Calculated properties

Formula; Space group; Functional; Remark; Result
(11-3)-oriented triclinic Y15Ga3TeS11 surface; P1, triclinic; DFT-r2SCAN; on the first side of (11−3), N next to Y, H to Ga and Y; "r2SCAN E_act for NH3_ads dissociation 0.87 eV; NH3 dissociation TS energy (r2SCAN) -0.17 eV"
tetragonal CuMgZnInTe4; I-4, tetragonal; DFT-HSE06; -; calculated E_g 1.5 eV
orthorhombic YGaSn2; Cmcm, orthorhombic; DFT-r2SCAN; -; "mass per unit volume 6.54 g/cm^3; formation energy with respect to competing phases 114 meV/atom; energy of cohesion 3.77 eV/atom; electronic DOS g(E_F) 0.44 per eV per atom"
(121)-oriented tetragonal Pd4Al surface; I4/m, tetragonal; DFT-r2SCAN; -; surface energy 1.4 J/m2
Be3Zn5As4I4; P1; r2SCAN+rVV10; -; "rigidity modulus 20 GPa; elastic modulus 51 GPa"
tetragonal Sc4In2O; I4/mmm, tetragonal; DFT-r2SCAN; -; formation energy from the elements -1.3 eV/atom
trigonal NaYBi2MgI12; P312, trigonal; DFT-HSE06; -; calculated E_g 3.7 eV
rhombohedral NdInO3 (neodymium indate); R3c, rhombohedral; DFT-r2SCAN; -; "mass per unit volume 7.22 g/cm^3; formation energy with respect to competing phases 39 meV/atom"
cubic Ni2AlSi; Fm-3m, cubic; DFT-r2SCAN; -; formation energy from the elements -0.5 eV/atom
monoclinic Ca3Mn2Si3O12; C2/c, monoclinic; DFT-HSE06; -; formation energy from the elements -2.8 eV/atom
tetragonal CaBiOBr2F; P4/nmm, tetragonal; r2SCAN+U, scaled to measurement; -; r²SCAN+U emission energy E_em of Mn²⁺ 2.08 eV
monoclinic WRe2I9; P21/m, monoclinic; DFT-HSE06; -; calculated direct band gap 0.40 eV
(110)-oriented tetragonal Hg5In2Te8 surface; I-4m2, tetragonal; r2SCAN+rVV10; -; surface energy 0.3 J/m2
rhombohedral Ca7Ge2S6; R-3m, rhombohedral; r2SCAN+rVV10; -; "mass per unit volume 2.98 g/cm^3; formation energy with respect to competing phases 2 meV/atom; energy of cohesion 4.91 eV/atom"
Lu2Si2O7; P-1; DFT-r2SCAN; -; magnetic moment per atom 0.0 μB/atom
tetragonal Hf13Ta2WC9N7; P4/mmm, tetragonal; DFT-r2SCAN; -; "mass per unit volume 13.50 g/cm^3; energy of cohesion 7.88 eV/atom; electronic DOS g(E_F) 0.29 per eV per atom"